Simulation summary

Within DFT-r2SCAN, CsRbMgFeH6 (space group P3m1) is found to have a formation energy of -0.29 eV per atom.
Within MACE-MPA-0+D3(BJ) (machine-learned potential), Sr₄PBiSe (space group I4mm) is found to have a formation energy of -1.05 eV per atom.
niobium tin telluride (Nb₂Sn₃Te₁₀) (space group P-3m1) was studied in LAK (remark: doubtful: it includes the strain energy of another functional's geometry), where its formation energy equals -0.11 eV per atom.
Within PET-MAD-S 1.6 (machine-learned potential), ordered CdS₀.₂₅Se₀.₅Te₀.₂₅ (space group I-42m) is found to have a formation energy of -0.72 eV per atom.
Within rVV10, C₂H₆IBi (space group Pbca) is found to have a formation energy of -0.19 eV per atom.
V3IrGaTe8 (space group R3m) was studied in DFT-PBEsol, where its formation energy equals -0.31 eV per atom.
Within DFT-HSE06, platinum telluride (PtTe₅) (space group Cmmm) (remark: doubtful: it includes the strain energy of another functional's geometry) is found to have a formation energy of -0.17 eV per atom.
Within WC, Ba6SnO8 (space group Fm-3m) is found to have a formation energy of -2.56 eV per atom.
Within DFT-PBEsol, ordered In₀.₂₅Al₀.₇₅P (space group P-4m2) is found to have a formation energy of -0.47 eV per atom.
KLaHfTiO₆ (space group F-43m) was studied in MACE-MPA-0 (machine-learned potential), where its formation energy equals -3.25 eV per atom.
Within MACE-MPA-0 (machine-learned potential), TiRuCu (space group I4mm) is found to have a formation energy of -0.26 eV per atom.
VFeCoAg (space group Pmmm) was studied in DFT-r2SCAN (remark: doubtful: it relaxed to a cell whose proportions differ from the given one's by over 8%), where its formation energy equals 0.26 eV per atom.
Within DFT-PBEsol, Sr₃Sb₂P (space group P-62m) is found to have a formation energy of -0.99 eV per atom.
Sr₃PtAl₂InPb₂ (space group Amm2) was studied in DFT-r2SCAN, where its formation energy equals -0.62 eV per atom.
ordered In₀.₄Ga₀.₆P (space group Cm) was studied in PBEsol+D3 (remark: doubtful: it includes the strain energy of another functional's geometry), where its formation energy equals -0.30 eV per atom.
SbBTe (space group R-3m) was studied in DFT (LDA) (remark: doubtful: it includes the strain energy of another functional's geometry), where its formation energy equals 0.48 eV per atom.
Within DFT (LDA), ordered Mg₀.₅Hg₀.₅S₀.₇₅Se₀.₂₅ (space group R3m) is found to have a formation energy of -0.81 eV per atom.
Ba₄Sn₂SO₇ (space group C2/m) was studied in r2SCAN+rVV10, where its formation energy equals -2.45 eV per atom.
Within vdW-DF-C09, C₁₀H₆Cl₂AuI₄N₂ (space group P-1) (remark: doubtful: it includes the strain energy of another functional's geometry) is found to have a formation energy of 0.04 eV per atom.
Fe3Si2 (space group R-3m) was studied in SevenNet-l3i5 (machine-learned potential), where its formation energy equals -0.38 eV per atom.
Within DFT (LDA), TaMo₂CN₂ (space group P3m1) (remark: doubtful: it includes the strain energy of another functional's geometry) is found to have a formation energy of -0.96 eV per atom.
CI₃F₃Ge (space group C2/m) was studied in rVV10, where its formation energy equals -1.08 eV per atom.
Within DFT (LDA), intermetallic MgTiNi₄ (space group F-43m) is found to have a formation energy of -0.36 eV per atom.
Within DFT-r2SCAN, intermetallic VFe₅Cu₂ (space group I4/mmm) (remark: doubtful: it includes the strain energy of another functional's geometry) is found to have a formation energy of 0.10 eV per atom.